First-principles data

Task: estimate the HSE06 result for tetragonal SnSr₂GeO₆ in I4/m.
Answer: calculated smallest valence-to-conduction band separation at the same k-point 3.06 eV, calculated density 6.38 g cm⁻³ and E_hull (compound itself excluded from the hull) 66 meV atom⁻¹